DFT results

Task: estimate the GGA-PBEsol result for Pb2SbVO6 in #25.
Answer: formation energy -1.60 eV/atom

Task: estimate the MACE-MPA-0 (machine-learned potential) result for CePdGa6 in #123.
Answer: formation energy -0.49 eV/atom

Q: What does r²SCAN give for Au2HgSiTe4 in I-42m?
A: The formation energy is -0.07 eV/atom.

Task: estimate the r2SCAN+D3(BJ) result for ordered In0.375Ga0.5Al0.125Te in #156 (remark: doubtful: it includes the strain energy of another functional's geometry).
Answer: formation energy -0.42 eV/atom

Task: estimate the GGA-PBE result for ordered Hf0.25Zr0.5Ti0.25O2 in #38.
Answer: formation energy -3.29 eV/atom

Q: What does SevenNet-l3i5 (machine-learned potential) give for VTaMoC3 in #156?
A: The formation energy is -0.33 eV/atom.

Task: estimate the r²SCAN result for WMoO5 in #107 (remark: doubtful: it includes the strain energy of another functional's geometry).
Answer: formation energy -1.97 eV/atom

Q: What does MACE-MPA-0+D3(BJ) (machine-learned potential) give for B2NP in P-6m2?
A: The formation energy is 0.06 eV/atom.

Q: What does LDA give for CoZnO2 in #166 (initial space group R-3m) (remark: doubtful: it includes the strain energy of another functional's geometry)?
A: The formation energy is -1.15 eV/atom.

Task: estimate the LDA result for 9R-BaGeO3 (remark: doubtful: it includes the strain energy of another functional's geometry).
Answer: formation energy -2.55 eV/atom

Task: estimate the GGA-PBE result for HfSi7C8 in P3m1.
Answer: formation energy -0.19 eV/atom

Task: estimate the rVV10 result for In2CdSnO4 in #99.
Answer: formation energy -1.10 eV/atom

Q: What does SCAN give for TiSnSi2O8 in #115 (remark: doubtful: it includes the strain energy of another functional's geometry)?
A: The formation energy is -2.66 eV/atom.

Task: estimate the SevenNet-l3i5 (machine-learned potential) result for TiSiC2 in #156.
Answer: formation energy -0.17 eV/atom

Q: What does PET-OMat-S (machine-learned potential) give for PbGe3 in #156?
A: The formation energy is 0.19 eV/atom.

Task: estimate the PET-OMat-S (machine-learned potential) result for PdNi3Si4 in #6.
Answer: formation energy -0.47 eV/atom

Q: What does GGA-PBE give for Pb2ZrSnO6 in #225?
A: The formation energy is -1.93 eV/atom.

Q: What does PET-OMat-S (machine-learned potential) give for SnPb3SSe2Te in #25?
A: The formation energy is -0.47 eV/atom.

Task: estimate the r²SCAN result for ScLaAl2O6 in P-3m1.
Answer: formation energy -3.36 eV/atom

Q: What does GGA-PBE give for WMoSe2Te2 in Pm (remark: doubtful: it includes the strain energy of another functional's geometry)?
A: The formation energy is -0.27 eV/atom.

Task: estimate the vdW-DF-cx result for Pd4Au3Ag2In3 in #164 (remark: doubtful: it includes the strain energy of another functional's geometry).
Answer: formation energy -0.28 eV/atom

Task: estimate the GGA-PBE result for WReS6 in #83 (remark: doubtful: it includes the strain energy of another functional's geometry).
Answer: formation energy -0.13 eV/atom

Task: estimate the GGA-PBEsol result for KLaZr2O6 in #25.
Answer: formation energy -3.31 eV/atom

Task: estimate the PBE+D3(BJ) result for O1-NiO2 in #164.
Answer: formation energy -0.69 eV/atom